Computed values

fluorinated silicate glass (SiOF) containing 7 at.% F (Si36F8O68 cell), reaction Si-F + NH3 → Si-NH2 + HF of one molecule with one Si-F bond, averaged over 3 representative bonds / rev-vdW-DF2 on r2SCAN+rVV10 geometries (remark: barely checked against measurements; the glass is a bond-switching model; probably about 0.2 eV too low, to judge by coupled cluster on molecules) / E_TS (vs. free gas + empty glass) 0.78 eV / E_act with respect to the molecule's most favorable state next to the bond 1.19 eV
Cu2O(100) slab with 5.6 bridge-bonded OH per nm² (native Cu oxide model), reaction O-[C3H9Si]* + HfCl4 → O-HfCl3* + [C3H9Si]Cl at a full inhibitor layer of (dimethylamino)trimethylsilane (bound by SiMe3(NMe2) + H* → SiC3H9* + C2H7N; 2.8 per nm²), less one molecule per cell,, 1.43 nm² supercell / rev-vdW-DF2//r2SCAN+rVV10 (remark: not checked against measurements) / apparent barrier (transition state vs. separated reactants) 0.80 eV / E_a from the adsorbed state 2.12 eV / ΔE_rxn (separated reactants → adsorbed products) -0.06 eV / overall energy change of reaction from isolated reactants to isolated products 0.07 eV
a-Si3N4 with 4.3 NH2/nm² and 4.3 NH/nm², reaction Mo(CO)6 → MoC6O6(NH2)* (in which the surface's Si-N bond parts, with what it took from the surface in brackets) at a full inhibitor layer of 1,2,4-triazole (bound by triazole + NH2* → C2H2N3* + NH3; 3.4 per nm²), 1.16 nm² supercell / optB88-vdW//r2SCAN+rVV10 (remark: not checked against measurements; its edge-sharing tetrahedra may be unusually reactive; one patch of a glass that a learned potential made; the slab has a lower form) / apparent barrier (transition state vs. separated reactants) 1.21 eV / E_a from the adsorbed state 2.01 eV / change in transition-state energy on inhibition, inhibited minus uninhibited, most favourable site on each surface 0.31 eV / ΔE_rxn (separated reactants → adsorbed products) -0.43 eV
amorphous SiO2 surface with an OH density of 4.1 nm⁻², reaction Ru(tmm)(CO)3 → Ru(tmm)(CO)2* + CO (Ru(tmm)(CO)3 = tricarbonyl(trimethylenemethane)ruthenium) at a full inhibitor layer of (dimethylamino)trimethylsilane (bound by SiMe3(NMe2) + H* → SiC3H9* + C2H7N; 2.8 per nm²), 1.45 nm² supercell / HSE06-D3(BJ)//r2SCAN+rVV10 (remark: not checked against measurements; from a constrained structure, not a true saddle; one patch of a glass that a learned potential made; the slab has a lower form) / apparent barrier (transition state vs. separated reactants) 2.90 eV / E_a from the adsorbed state 3.47 eV / change in transition-state energy on inhibition, inhibited minus uninhibited, most favourable site on each surface 1.96 eV
bare TiN(100) surface, reaction RuO4 → RuO4* (between the inhibitors) at a full inhibitor layer of acetylacetone (enol) (bound by Hacac → C5H7O2* + ½ H2; 3.4 per nm²), 1.78 nm² supercell / optB88-vdW//r2SCAN+rVV10 (remark: not checked against measurements; the top may be a constrained point on the way into the layer) / apparent barrier (transition state vs. separated reactants) -0.53 eV
clean Ru(0001), reaction Ru(tmm)(CO)3 → Ru(tmm)(CO)2* + CO* (Ru(tmm)(CO)3 = tricarbonyl(trimethylenemethane)ruthenium) at a full inhibitor layer of benzotriazole (bound by benzotriazole → C6H5N3*; 1.9 per nm²), less one molecule per cell,, 1.57 nm² supercell / rev-vdW-DF2//r2SCAN+rVV10 (remark: not checked against measurements) / apparent barrier (transition state vs. separated reactants) -3.15 eV / change in transition-state energy on inhibition, inhibited minus uninhibited, most favourable site on each surface 0.19 eV / ΔE_rxn (separated reactants → adsorbed products) -3.35 eV
amorphous TiO2 surface with an OH density of 4.1 nm⁻², reaction O-H* + MoCl5 → O-MoCl4* + HCl at a full inhibitor layer of butylphosphonic acid (bound by BuPO3H2 + OH* → PC4H10O3* + H2O; 3.4 per nm²), 1.46 nm² supercell / rev-vdW-DF2//r2SCAN+rVV10 (remark: not checked against measurements; from a constrained structure, not a true saddle; one patch of a glass that a learned potential made) / apparent barrier (transition state vs. separated reactants) 2.12 eV / E_a from the adsorbed state 2.81 eV / change in transition-state energy on inhibition, inhibited minus uninhibited, most favourable site on each surface 2.83 eV
GaAs(110), with one OH on each top Ga and one H on each top As, etch step *Ga + *AsH2 + HCl(g) → *Ga-Cl + AsH3(g) (HCl turning AsH2 into AsH3; once the site has reacted with 1 HCl), 1.35 nm² cell / r2SCAN+rVV10 (remark: not checked against measurements; a barrierless path may exist; a higher saddle may lie on the way; a lower path may exist; a surface atom is also pulled from its site; the saddle covers only a later part of the step; the surface is metastable, as it has a lower form) / energy of the transition state relative to the isolated reactants 0.14 eV
clean Cu(111), reaction Hf(NMe2)4 → C8H23HfN4* + H* (by C-H scission; Hf(NMe2)4 = tetrakis(dimethylamido)hafnium) at a full inhibitor layer of butylamine (bound by BuNH2 → C4H10N* + ½ H2; 6.1 per nm²), 1.48 nm² supercell / optB88-vdW//r2SCAN+rVV10 (remark: not checked against measurements; a surface atom is drawn up, over an unknown barrier; from a constrained structure, not a true saddle) / apparent barrier (transition state vs. separated reactants) 3.59 eV / E_a from the adsorbed state 4.24 eV
clean W(110), reaction Hf(NMe2)4 → C8H23HfN4* + H* (by C-H scission; Hf(NMe2)4 = tetrakis(dimethylamido)hafnium) at a full inhibitor layer of diethyl sulfide (bound by Et2S → C2H5S* + C2H5*; 2.7 per nm²), 1.48 nm² supercell / rev-vdW-DF2//r2SCAN+rVV10 (remark: not checked against measurements; the inhibitors move aside, over an unknown barrier) / apparent barrier (transition state vs. separated reactants) 0.91 eV / E_a from the adsorbed state 1.54 eV / change in transition-state energy on inhibition, inhibited minus uninhibited, most favourable site on each surface 3.95 eV / ΔE_rxn (separated reactants → adsorbed products) 0.21 eV
amorphous Si40C44H60 (SiC:H, [H] = 42 at.%), reaction Si-H + H2 → Si-H + H2 of one molecule with one Si-H bond, scissile bond 1.5 Å, one site picked for low product energy, Si reaction center bound to 1 H and 3 C, departing H bound to 1 Si / r2SCAN on r2SCAN+rVV10 geometries (remark: barely checked against measurements; the glass is a bond-switching model; other bonds change too; probably about 0.2 eV too low, to judge by coupled cluster on molecules) / E_TS (vs. free gas + empty glass) 2.75 eV / E_act with respect to the molecule's most favorable state next to the bond 2.73 eV
amorphous Al2O3 surface with an OH density of 7.2 nm⁻², reaction O-H* + B2H6 → O-B2H5* + H2, 1.11 nm² supercell / r2SCAN+rVV10 (remark: this method missed its lab check on barriers; a higher saddle may lie on the way; one patch of a glass that a learned potential made; other bonds change too; the slab has a lower form) / apparent barrier (transition state vs. separated reactants) 0.29 eV
wurtzite CoO(0001) with 5.7 bridging OH per nm² (a model of cobalt's native oxide), reaction OH* + BuSH → SBu* + H2O (BuSH = butanethiol), 1.40 nm² cell / HSE06-D3(BJ)//r2SCAN+rVV10 (remark: r2SCAN+rVV10 missed its lab check on barriers) / apparent barrier (transition state vs. separated reactants) -0.94 eV
amorphous HfO2 surface with an OH density of 6.7 nm⁻², reaction O-H* + Hf(OtBu)4 → O-Hf(OtBu)3* + tBuOH (Hf(OtBu)4 = tetrakis(tert-butoxo)hafnium) at a full inhibitor layer of aniline (bound by aniline + OH* → C6H6N* + H2O; 4.2 per nm²), 1.19 nm² supercell / ωB97M-V//r2SCAN+rVV10 (remark: not checked against measurements; a surface atom is drawn up, over an unknown barrier; an unconfirmed saddle; one patch of a glass that a learned potential made) / apparent barrier (transition state vs. separated reactants) 1.16 eV / change in transition-state energy on inhibition, inhibited minus uninhibited, most favourable site on each surface 3.29 eV
bare C54-TiSi2(001), reaction [C2H5O]* + MoO2Cl2 → Cl* + [C2H5O]MoO2Cl at a full inhibitor layer of ethanol (bound by EtOH → C2H5O* + H*; 5.1 per nm²), 1.57 nm² cell / optB88-vdW//r2SCAN+rVV10 (remark: not checked against measurements; from a constrained structure, not a true saddle; the slab has a lower form; the top may be a constrained point on the way into the layer) / apparent barrier (transition state vs. separated reactants) -0.10 eV / E_a from the adsorbed state 0.58 eV
bare Mo(110), reaction MoO2Cl2 → MoOCl2* + O* at a full inhibitor layer of 3-hexyne (bound by hexyne → C6H9* + ½ H2; 3.3 per nm²), 1.54 nm² cell / r2SCAN+rVV10 (remark: not checked against measurements; from a constrained structure, not a true saddle; the top may be a constrained point on the way into the layer) / apparent barrier (transition state vs. separated reactants) 0.04 eV / change in transition-state energy on inhibition, inhibited minus uninhibited, most favourable site on each surface 5.20 eV